DFT results

When NaCl-type rubidium iodide (at a pressure of 1 GPa) is calculated with PBE, the calculated E_gap is 3.79 eV. When RbI (rocksalt, Fm-3m) at ambient pressure is measured, the band gap is 6.1 eV.
When O6Si2Ti (space group C2, monoclinic) is calculated with PBE, the calculated E_gap is 4.12 eV.
When GeSb2Te4 (GST-124) (space group R3m, rhombohedral) is calculated with r2SCAN, the calculated E_gap is 0.17 eV.
We ran PBEsol+D3(BJ)+SOC on SeTeZn2 (space group P-4m2, tetragonal) (uniaxial strain ∥ [110]: +2%, transverse dimensions constant) and found that its calculated E_gap is 0.45 eV. In experiments on unstrained ZnSe0.5Te0.5 (alloy, F-43m), the band gap is 2.12 eV.